Pd2 Si1 Y1 (P6_3/mmc), (10-10) slab, t_film = 3.7 Å by DFT (PBEsol) -> mean density of states in a window of roughly ±0.2 eV centred on EF 0.698 states/eV per atom
Ca2 Cl2 Te1 (P-3m1), Sb_Te, 1 in every 6 substituted by hybrid DFT (HSE06) (remark: doubtful: a hybrid seldom loses a moment, so this one has probably kept a false state from its start) -> calculated largest gap near EF 2.523 eV, calculated HOMO-LUMO gap 0.000 eV, total magnetic moment per cell 0.000 μB, maximum spin magnetic moment on a single atom 0.000 μB
Mo1 Nb1 O5 (P4/nmm) by PBEsol+DMFT -> long-time d-shell moment in the paramagnet (maximum over sites) 0.337 μB, largest instantaneous d-shell magnetic moment 1.588 μB
Cr1 Mn4 Nb5 (P4/mmm), (110) slab, t_film = 6.4 Å by DFT (r2SCAN) -> electron work function 4.42 eV
Al1 Y2 Zn1 (Fm-3m), neutral V_Al, calculated in a cell of 32 atoms by DFT (r2SCAN) -> mean density of states in a window of roughly ±0.4 eV centred on EF 0.695 states/eV per atom
Pb6 S1 Se2 Te3 (P1), neutral V_Pb (next to 2 Se and 4 Te), calculated in a cell of 24 atoms by DFT (PBEsol) -> average outward displacement of the defect's nearest neighbors -0.048 angstrom, displacement d_max of the most displaced host atom 0.309 angstrom
Ir1 Mn1 Ta1 Ti1, (110) surface slab, t ≈ 9 Å, outermost Ir atoms replaced with Pd by DFT (PBEsol) -> average nearest-neighbor distance 2.548 angstrom, vertical height h between the lowest and highest atoms 6.665 angstrom, nearest-neighbor distance between a substituted site and the rest of the film 2.605 angstrom
GaAlAsSb (P1), neutral As-on-Al antisite (site 1 of 3), 36-atom cell, from the pure elements by PET-OMat-S (machine-learned potential) -> formation energy E_f 1.72 eV
Ba2 Ge3 Ni1 Pt4 (P-4m2), neutral V_Pt (site 1 of 3), calculated in a cell of 30 atoms by DFT (PBEsol) -> mean density of states in a window of roughly ±0.4 eV centred on EF 0.776 states/eV per atom
Ag1 Nb1 S4 Ta1, neutral V_Ta in a sheet, calculated in a cell of 28 atoms by DFT (r2SCAN) -> mean density of states in a window of roughly ±0.4 eV centred on EF 0.416 states/eV per atom
WC-type HfS, (11-20) slab, t_film = 6.7 Å by WC -> mean density of states in a window of roughly ±0.2 eV centred on EF 0.779 states/eV per atom
Mn1 Ni5 Zn6 (Immm), (001) slab, t_film = 16.9 Å by HISS -> electron work function 4.33 eV
Ga1 P1 Sr1 (Pnma) by SevenNet-l3i5 (machine-learned potential) -> Hill shear modulus 20.74 GPa, modulus of elasticity (Hill average) 54.05 GPa, VRH Poisson's ratio 0.303, isotropic aggregate VP 4.162 km/s, transverse wave speed cT in a polycrystalline solid 2.211 km/s, Debye temperature derived from elastic moduli 253.0 K
Ag2 Al1 La8 (C2/m), (110) slab, t_film = 9.8 Å by DFT (PBEsol) -> electron work function 2.82 eV
Co1 Mn1 O6 Y2 (P2_1/c) by PBEsol+DMFT -> long-time d-shell moment in the paramagnet (maximum over sites) 2.968 μB, largest instantaneous d-shell magnetic moment 3.153 μB
Sc3AuIn2 (P4/mmm), (101) surface, 12.7 Å film by hybrid DFT (HSE06) -> electron work function 3.67 eV
Al1 B6 Hf2 (P6/mmm), (10-10) slab, t_film = 18.5 Å by DFT (r2SCAN) -> average nearest-neighbor distance 1.981 angstrom, film thickness t from the outermost nuclear positions 17.08 angstrom, minimum distance between any two atoms 1.670 angstrom
Ca1 Ga1 In1 Pd2 (P4/nmm) by PET-OMat-S (machine-learned potential) -> bulk modulus 75 GPa
Ga2 Ru1 Y6 (P-62m), (10-10) slab, t_film = 13.4 Å by DFT (r2SCAN) -> average nearest-neighbor distance 2.960 angstrom, film thickness t from the outermost nuclear positions 11.92 angstrom, minimum distance between any two atoms 2.876 angstrom
Bi1 Nb1 Zr6 (Amm2) by DFT (r2SCAN) -> Debye temperature derived from elastic moduli 215.2 K
Zn3Cd2S4Se (P1) by hybrid DFT (HSE06) -> volume per atom 22.6 Å³/atom
Ag2 Ba1 (P6/mmm) by HSE12 -> mean density of states in a window of roughly ±0.2 eV centred on EF 0.329 states/eV per atom, mean Fermi speed 7.057 10⁵ m/s
Ag2 Ge1 K2 S4 (Fddd), (001) slab, t_film = 20.7 Å by PET-MAD-S 1.6 (machine-learned potential) -> surface energy σ 0.24 J m-2
F1 H3 K4 (I4/mmm), (100) slab, t_film = 13.7 Å by hybrid DFT (HSE06) -> valence band maximum below the vacuum level 4.45 eV